Calculated properties

Calculations on a free-standing (100) film of 8 cation layers cut from tetragonal (P42/nmc) HfO2 (indexed on a 3.6 × 3.6 × 5.2 Å cell, with 1 HF taken up on each face per 37 Å² cell) with PBEsol on r2SCAN+rVV10 geometries (remark: not checked against measurements) yield a total energy of the corresponding bulk phase relative to the bulk m-phase (P21/c) of 134.8 meV per cation.

Calculations on a freestanding (011)-oriented Hf0.5Zr0.5O2 thin film 8 cation layers thick, cut from the ferroelectric orthorhombic Pca2_1 phase (polar axis c, Hf and Zr in alternate planes, with 1 H2O taken up on each face per 37 Å² cell) with LDA on r2SCAN+rVV10 geometries (remark: not checked against measurements) yield a total energy of the corresponding bulk phase relative to the bulk m-phase (P21/c) of 43.3 meV per cation.

With LDA on r2SCAN+rVV10 geometries, we obtain for a freestanding (011)-oriented ZrO2 thin film 8 cation layers thick, cut from the ferroelectric orthorhombic Pca2_1 phase (polar axis c, with 2 H2O taken up on each face per 38 Å² cell) (remark: not checked against measurements) a total energy of the corresponding bulk phase relative to the bulk m-phase (P21/c) of 40.1 meV per cation.